DFT results

1. LuCu2GeP (#107): HSE06 (remark: doubtful: it includes the strain energy of another functional's geometry) energy of formation -0.52 eV per atom
2. MgTl2P2 (#194): MS1 energy of formation -0.04 eV per atom